compound  symmetry  case  method  remark  result
monoclinic ZrO2  P21/c  Nb on Zr's site next to a vacancy of O, charge -2, spin 1/2, on the O site with 4 Zr at a mean 2.21 Å, about C1 symmetry, nucleus: Zr with 6 O at 2.11 to 2.24 Å, 3.12 Å from the atom with the most spin  r2SCAN on HSE06 geometries  not checked against measurements  ⁹¹Zr quadrupole coupling constant CQ -44.0 MHz
HfZrO4  Pc  Mg on Hf's site next to Y on Hf's site, polar orthorhombic phase, Hf and Zr in alternate (001) planes, charge 0, spin 1/2, about C1 symmetry, nucleus: Zr with 7 O at 2.05 to 2.27 Å, 2.09 Å from the atom with the most spin  DD-PBE0 on HSE06 geometries  a lower, rearranged state exists  ⁹¹Zr quadrupole coupling constant CQ 25.4 MHz; atomic spin population (Voronoi partitioning) -0.015 electrons